Calculated properties

Ag2CdSiO4 in I-4 by AFQMC on the volume (with the RPA's size correction) → B0 (AFQMC) 100.6 GPa, V0 (AFQMC) 13.27 A^3/atom, relative AFQMC correction to the equilibrium volume -0.2 %
orthorhombic BaCaMgP₂ in #36 by r2SCAN+rVV10 → incompressibility 49 GPa
orthorhombic NaCaMnO₄ in #63 by r2SCAN+U → theoretical minimum direct energy gap 2.33 eV
tetragonal Ge₃Si in #115 by r2SCAN meta-GGA → net magnetization 0.00 Bohr magnetons per atom
K2NiH5 in P4/mmm, (101) surface, no spin by r2SCAN meta-GGA → ionization potential 2.99 eV
cubic Ba₂InOsO₆ in #225 by HSE06 hybrid DFT → theoretical Eg 2.40 eV
tetragonal TiPt₅Be₄ in #123 by r2SCAN meta-GGA → largest atomic magnetic moment 0.61 Bohr magnetons, Js 0.00 T, absolute DOS spin polarization at EF 0.00 %, lowest energy among non-FM spin configurations, referenced to FM -5 meV per magnetic atom
Al3BC3 in P63/mmc by AFQMC on cohesion (against r2SCAN) → change in cohesive energy on going from DFT to auxiliary-field QMC -0.14 eV per atom
orthorhombic Cu₂GeTeS₂ in #44 by HSE06 hybrid DFT → theoretical Eg 1.01 eV
orthorhombic Y₃Ni₂Ga₇ (131) surface in #65, NM calculation by r2SCAN meta-GGA → electron work function 3.86 eV
triclinic Er₂Cu(SeO₄)₂(TeO₃)₂ in #2 by r2SCAN+U → volume 13.7 A^3/atom
orthorhombic Sc₃NiC₄ (114) surface in #71, NM calculation by r2SCAN meta-GGA → electron work function 3.00 eV
orthorhombic NaSi₂N₃ in #36 by r2SCAN+rVV10 → formation energy from the elements -1.27 eV per atom
Ti5MoN6 in P63/mmc, double counting: following, bands: r2scan, kelvin: 600 by r2SCAN+DMFT at 600 K → minimum of the magnetic-ion character at the VBM and at the CBM (DMFT, 0 if gapless or if the gap is set by a wide band) 0.00 %
tetragonal Ti₂NbZn (100) surface in #139 by r2SCAN meta-GGA → specific surface energy 1.98 J m-2
orthorhombic CeOs₂B₂ in #70 by r2SCAN meta-GGA → formation energy from the elements -0.54 eV per atom
tetragonal Sr₂Fe₄GeP₃ in #99 by r2SCAN meta-GGA (remark: the crystal is unstable) → exothermicity of reaction with solid S 4.56 eV per S atom
tetragonal HfVSi (110) surface in #129 by r2SCAN meta-GGA → specific surface energy 2.55 J m-2
rhombohedral Zr₃TiN₄ (011̄5) surface in #166 by DFT (PBEsol) → electron work function 2.75 eV
tetragonal Ti₄AlSb₂ in #140 by r2SCAN meta-GGA → volume 19.5 A^3/atom
orthorhombic UO₂(OH)₂ (uranyl hydroxide) in #61 by r2SCAN+rVV10 → incompressibility 41 GPa
rhombohedral Zr₂Ni₁₇ in #166 by r2SCAN meta-GGA → formation energy from the elements -0.15 eV per atom
tetragonal BiThTe in #129 by r2SCAN+rVV10 → formation energy from the elements -1.09 eV per atom
hexagonal Sr₂ZnSn₃ in #194 by G0W0@HSE06 with spin-orbit coupling → signed inversion gap at the G0W0 level (negative when bands are inverted) -0.74 eV, class margin from G₀W₀ quasiparticle energies 0.53 eV